First-principles data

We ran PBEsol ΔSCF on r2SCAN+rVV10 geometries on an N atom (bonded to 2 C, and to Si of the surface) of intact adsorbed pyridine on dried amorphous SiO$_2$ surface with strained, exposed Si and a free OH density of 1.4 nm⁻² (surface coverage 0.69 nm⁻²) (remark: not checked against measurements; one small patch, and a learned potential made the glass; the surface is metastable, as it has a lower form) and found that its core-level N 1s binding-energy shift (relative to N bonded to 2 C in gaseous pyridine) is 2.37 eV.
When the splitting of the Zr–N bond of ZrF$_3$-NHZr(OH)$_3$ (a molecular model of the oxidised surface of zirconium nitride) on reaction with HF in water (3 additional explicit water molecules, 1 M etchant, pathway in which the metal first binds the incoming group) is calculated with ωB97M-V/SMD//B3LYP-D4 (remark: this method missed its lab check; the change with temperature is unreliable; the metal has fewer neighbors than in many solids, so may react far more easily than its film; the metal may hold too few waters; ωB97M-V's barriers on metals are below measured ones; forms with a further bridge, which can be much lower, were left out), the Gibbs energy barrier at 80 °C (largest rise from the reactants or any minimum reached first) is 61.0 kJ/mol and the log10 of the Eyring rate per bond in s⁻¹ (80 °C, 1 mol/L of etchant) is 3.8.
When a free-standing (011) film of 8 cation layers cut from polar orthorhombic (Pca21) HfO2 (polar axis c, 1×2 cell, with 1 × (OH⁻ added on the positive face and H⁺ added on the negative face) per 74 Å² cell) is calculated with one-shot HSE06 on r2SCAN+rVV10 orbitals and geometries (remark: not checked against measurements), the energy of the crystal that it was cut from relative to the bulk monoclinic (P21/c) phase is 71.9 meV per cation.
We ran r2SCAN+rVV10//rev-vdW-DF2 on dissociation of adsorbed cyclo[C(CHC)CHCHCHCHCH] into cyclo[C(CHC)CHCCHCHCH]* and H* on Ru(0001) (remark: not checked against measurements) and found that its reaction energy (each species adsorbed separately) is 0.29 eV.
We ran rev-vdW-DF2//r2SCAN+rVV10 on HfCl4 adsorbed on a full inhibitor layer of methanesulfonic acid (bound by MeSO3H → CH3SO3* + ½ H2; 5.4 per nm²), less one molecule per cell, on clean Cu(111) (1.48 nm² surface unit cell) (remark: not checked against measurements; the inhibitors move aside, over an unknown barrier; the reference layer relaxed to a lower form) and found that its molecular adsorption energy (negative if bound) is -1.85 eV.
We ran r2SCAN+rVV10 on the reaction Si-Si + HF → Si-F + H-Si of one molecule with one Si-Si bond in hydrogenated amorphous silicon, with 10% H (modelled as H12Si108) (lowest found in a search over such bonds) (remark: this method missed its lab check on reaction energies; a learned potential made the glass; some cells of the glass have a lower form) and found that its reaction energy (from the free gas and the empty glass, negative if favourable) is -2.29 eV.
We ran HSE06 ΔSCF on r2SCAN geometries on the nearest metal to an H on metal at an O vacancy holding two H (charge 0) in amorphous In-Ga-Zn-O (In:Ga:Zn = 2:1:1) (remark: not checked against measurements; a learned potential made the glass; some sites include a lasting rearrangement of the glass) and found that its core-level Ga 2p binding-energy shift (relative to its element's mean in the defect-free film, mean over 4 sites where that is Ga) is -0.02 eV, its core-level Ga 2p binding-energy shift (relative to its element's mean in the defect-free film, lowest of 4 sites where that is Ga) is -0.31 eV, its core-level Ga 2p binding-energy shift (relative to its element's mean in the defect-free film, highest of 4 sites where that is Ga) is 0.30 eV, its scatter (1σ) of the core-level Ga 2p binding-energy shift (over 4 sites where that is Ga) is 0.25 eV, its core-level In 3d binding-energy shift (relative to its element's mean in the defect-free film, mean over 5 sites where that is In) is 0.31 eV and its core-level In 3d binding-energy shift (relative to its element's mean in the defect-free film, lowest of 5 sites where that is In) is 0.13 eV.
When reacted SiH(NMe2)3 (split into C6H18N3Si (on Si) and H (on Ni)) on clean (010) face of orthorhombic NiSi (Pnma, shortest axis b) (surface coverage 0.89 nm⁻²) is calculated with r2SCAN on r2SCAN+rVV10 geometries (remark: the thin slab distorts; the surface is metastable, as it has a lower form; other products may be lower), the work function with the adsorbate is 3.11 eV.
We ran CCSD(T)//PBE0-D3(BJ) on the gas-phase reaction AlH2Cp → AlH2 + Cp (remark: not checked against measurements) and found that its reaction enthalpy at 298 K is 334.8 kJ/mol.
We ran hybrid DFT (HSE06) on P42/nmc ZrO$_2$ containing 6.25 cation% Si and non-compensating O vacancies on 1.56% of the O sublattice (cell and ions relaxed to zero stress, single Zr$_{30}$Si$_2$O$_{63}$ SQS cell) (remark: not checked against measurements; the tetragonal cell is distorted, and is tetragonal only on average) and found that its theoretical band gap (counting any defect levels) is 2.16 eV.
When the wet-etch step in which HF in water breaks the Si-H bond of Si(OH)$_2$F-H (3 additional explicit water molecules, 1 M etchant, associative mechanism) is calculated with DLPNO-CCSD(T)/CBS//B3LYP-D4 plus ωB97M-V/SMD solvation (remark: this method missed its lab check; the change with temperature is unreliable), the log10 of the Eyring rate per bond in s⁻¹ (80 °C, 1 mol/L of etchant) is 0.2.
We ran DFT (r2SCAN) on SnO$_2$ (P42/mnm) with a substitutional sulfur concentration of 1.7×10²¹ cm⁻³ (3.12% of the oxygen positions) (periodic array of neutral dopants, at the undoped r2SCAN lattice, site symmetry m, no spin-orbit coupling) (remark: not checked against measurements; another form is close in energy, and other methods may prefer it) and found that its dopant scattering potential for electrons (rms matrix element times cell volume, between states 0.82 Å⁻¹ apart and 1.90 eV from the band edge) is 6 eV Å³.
We ran DFT (r2SCAN) on diamond-structure Si (Fd-3m) in which Ge replaces 0.781% of the atoms (N_Ge = 3.9×10²⁰ cm⁻³) (regular array of uncharged dopant atoms, r2SCAN-optimized cell of the undoped host, site point group -43m) (remark: not checked against measurements) and found that its mean nearest-neighbor distance of Ge is 2.392 Å, its displacement of Ge from the lattice site is 0.00 Å and its mean nearest-neighbor distance of the replaced atom in the undoped host is 2.357 Å.
When Mo((CH3)3CNH)(NH3) adsorbed on Mo/N-terminated β-Mo2N(001) is calculated with RPBE//rev-vdW-DF2 (remark: the same calculation in rev-vdW-DF2 missed its lab check), the formation energy (against Mo(s), CH4(g), NH3(g) and H2(g)) is 3.99 eV.
When one added water molecule (whole or as two hydroxyls) in amorphous In-Ga-Zn oxide (In:Ga:Zn = 2:3:1) (at a site beside a void where it rests at charge 0 as two hydroxyls, with O bonded to Ga at 2.03 Å, In at 2.29 Å, In at 2.57 Å, and O bonded to Zn at 2.08 Å, In at 2.16 Å, Ga at 2.28 Å, Fermi level at the conduction band minimum, against water vapour) is calculated with DFT (r2SCAN) (remark: a learned potential made the glass; not checked against measurements, and a related check on crystals missed; without dispersion; one site in one model), the formation energy (charge 0) is -0.98 eV.
When off-center O on Si's site in PtSi in Pnma is calculated with PBEsol + defect scattering theory (remark: not checked against measurements; the crystal distorts easily, so it may depend on the cell; may depend on the cell's size), the residual resistivity in the dilute limit (averaged over directions) is 49.8 μΩ cm per at.%, the residual resistivity in the dilute limit (along a) is 36.9 μΩ cm per at.%, the residual resistivity in the dilute limit (along b) is 47.2 μΩ cm per at.% and the residual resistivity in the dilute limit (along c) is 65.4 μΩ cm per at.%.
When Au on Ge's site in zinc-blende GeSi in F-43m (ordered model, charge -1, no free-carrier scattering, 1e20 defects/cm³, 300 K, relaxation-time approximation) is calculated with HSE06 (partly with r2SCAN force constants) + T-matrix and Boltzmann transport (remark: the same calculation in r2SCAN missed its lab check on dopants that give free carriers; rough, as its electronic state depends on the k-points; the real, disordered material conducts heat much less well; the force constants are rough), the phonon frequency (below which 50% of the heat is carried) is 2.1 THz and the phonon mean free path (below which 50% of the heat is carried) is 71 nm.
When the 90° Shockley partial in GaAs in F-43m (Burgers vector 1/6⟨112⟩, line along ⟨110⟩, glide plane (111), core structure: glide set, with the double-period reconstruction, dipole array with cores 20 Å apart) is calculated with DFT (r2SCAN) (remark: not checked against measurements), the core energy (core radius b, mean of the As and Ga cores) is 0.186 eV/Å, the line energy (core, elastic and stacking fault parts, mean of the As and Ga cores) is 0.558 eV/Å, the prelogarithmic elastic factor is 0.165 eV/Å and the excess volume per unit length (mean of the As and Ga cores) is 0.7 Å³/Å.
When e + GeCl(NH$_2$)$_3$ → Cl + Ge(NH$_2$)$_3$+ + 2e (dissociative ionization, gas phase) is calculated with r2SCAN-D4//ωB97X-D3(BJ) (remark: not checked against measurements), the thermochemical threshold energy at 0 K is 10.35 eV.
We ran PBEsol on r2SCAN geometries on Li on Rh's site at the top of the slip by 1/6[11-2] on (111) in Rh in Fm-3m (remark: not checked against measurements) and found that its segregation energy (on the site nearest the fault plane, negative if bound) is -0.129 eV.
We ran DFT (r2SCAN) on an O atom (bonded to 2 In and 2 Zn; 3.26 Å from the defect) at an O vacancy (charge +2; the missing O was bonded to 3 In and 1 Ga; nearest metals Ga at 1.6 Å, In at 2.1 Å, In at 2.5 Å, In at 2.8 Å and In at 3.3 Å) in amorphous In-Ga-Zn-O (In:Ga:Zn = 4:1:1) (remark: not checked against measurements; a learned potential made the glass; without the cell's charged background, about 0.2 eV higher per unit of positive charge; with the core hole its sign may differ) and found that its initial-state O 1s binding-energy shift (relative to its element's mean in the defect-free film) is -0.25 eV and its initial-state O 1s binding-energy shift (relative to the same atom without the defect) is -0.14 eV.
When the gas-phase reaction GaMe2(CF3) → GaMe(CF3) + Me is calculated with a collision-limit estimate on ωB97M-V//PBE0-D3(BJ) (remark: not checked against measurements), the log10 of an upper bound on the high-pressure rate constant in s⁻¹ (200 °C) is -18.0, the log10 of an upper bound on the high-pressure rate constant in s⁻¹ (300 °C) is -11.8 and the log10 of an upper bound on the high-pressure rate constant in s⁻¹ (400 °C) is -7.4.
We ran HSE06 ΔSCF on r2SCAN geometries on the nearest metal to an H on metal at an O vacancy holding one H (charge -1; with two electrons trapped on metals) in amorphous In-Ga-Zn oxide (In:Ga:Zn = 5:1:6) (remark: not checked against measurements; a learned potential made the glass; most sites may ionize in a larger cell; some sites aren't minima in HSE06; some sites include a lasting rearrangement of the glass; most sites are probably less stable than at charge +1) and found that its scatter (1σ) of the core-level Ga 2p binding-energy shift (over 4 sites where that is Ga) is 0.31 eV.
We ran HSE06 on r2SCAN geometries on Ge (Fd-3m) with P on 1.85% of the Ge sites (8.1×10²⁰ cm⁻³) (periodic array of neutral dopants, at the undoped r2SCAN lattice, no spin-orbit coupling, conduction band edge taken at L) (remark: this method missed its lab check) and found that its rise of the absorption edge (undoped host with as many electrons in rigid bands) is 0.502 eV, its optical effective mass (undoped host with as many electrons in rigid bands) is 0.176 m_e and its unscreened plasma energy (undoped host with as many electrons in rigid bands) is 2.52 eV.
We ran optB88-vdW//rev-vdW-DF2 on SiCl adspecies on the Si termination of tetragonal WSi$_2$(112) (remark: the same calculation in rev-vdW-DF2 missed its lab check) and found that its formation energy (against SiH4(g), HCl(g) and H2(g)) is -1.08 eV.
When a free-standing (100) slab of polar orthorhombic (Pca21) ZrO$_2$ with 6 cation layers (c-axis polarization, NH-for-O substitution on both sides of the slab (1 per side, cell area 26 Å²)) is calculated with r2SCAN+rVV10 (remark: not checked against measurements; sensitive to the arrangement of H; the k-mesh can miss a band edge), the ionisation energy (mean of both faces) is 5.73 eV, the electron affinity (mean of both faces) is 2.64 eV and the theoretical band gap (counting any surface states) is 3.09 eV.
When Re3N in P-6m2 is calculated with LAK (remark: not checked against measurements), the ballistic conductance per area (across the (0001) plane) is 0.977 ×10¹⁵ S/m², the ballistic conductance per area (across the (10-10) plane) is 0.724 ×10¹⁵ S/m², the ballistic conductance per area (across the (11-20) plane) is 0.736 ×10¹⁵ S/m², the ballistic conductance per area (across the (10-11) plane) is 0.810 ×10¹⁵ S/m² and the ballistic conductance per area (mean over all planes) is 0.873 ×10¹⁵ S/m².
We ran DFT (PBEsol) on monoclinic (P21/c) HfO2 with Sn on 6.25% of the cation sites (clamped to the polar phase's (001) plane at -2% biaxial strain, in its own lowest orientation, one quasi-random Hf30Sn2O64 cell) (remark: not checked against measurements) and found that its mean static permittivity (at fixed strain) is 17.4, its static permittivity normal to the film (at fixed strain, with its long axis along the film's normal and its twofold axis in the film's plane) is 15.0, its mean optical permittivity is 4.99, its lowest principal static permittivity (at fixed strain) is 14.5, its middle principal static permittivity (at fixed strain) is 18.2 and its highest principal static permittivity (at fixed strain) is 19.3.
When a Hf atom (bonded to 4 O, and to 3 O of the surface) of intact adsorbed Hf(OMe)4 on OH-covered 4H-SiC (0001) face (one OH per topmost silicon atom) (surface coverage 1.02 nm⁻²) is calculated with HSE06 ΔSCF on r2SCAN+rVV10 geometries (remark: not checked against measurements; an idealized termination; less sure for a transition metal in a compound), the core-level Hf 4f7/2 binding-energy shift (relative to Hf bonded to 4 O in gaseous Hf(OMe)4) is -0.56 eV.
When a S substitutional on O (S$_\text{O}$) in triclinic HfZrO$_4$ in No. 2 (at the 2i position of the ordered alloy, a site surrounded by 1 Hf, 2 Zr and 1 O atoms at 2.20 Å on average) is calculated with DFT (r2SCAN) (remark: this charge state isn't settled), the distance from the S atom to its nearest neighbour, Hf (charge -2) is 2.37 Å and the displacement of the S atom from the lattice site (charge -2) is 1.17 Å.
When a shorted capacitor of wurtzite GaN (0001) between Zr-ended ZrB2(0001) electrodes (8 cation planes thick, AlB2-type ZrB2 strained to fit the film, abrupt single-domain model) is calculated with r2SCAN+rVV10 (remark: not checked against measurements), the out-of-plane strain in the film's middle (relative to the bulk at the same in-plane lattice) is 0.1 % and the mean out-of-plane polar cation-anion offset in the bulk is 0.64 Å.
When the reaction Ru(cymene)(chd) → Ru(cymene)* + chd (Ru(cymene)(chd) = (1,3-cyclohexadiene)(p-cymene)ruthenium) on β-Si3N4(0001) with 6.0 OH and 6.0 NH per nm² (1.50 nm² cell) is calculated with rev-vdW-DF2//r2SCAN+rVV10 (remark: not checked against measurements; the slab has a lower form), the reaction energy (from the separated reactants to the separated products) is 2.60 eV.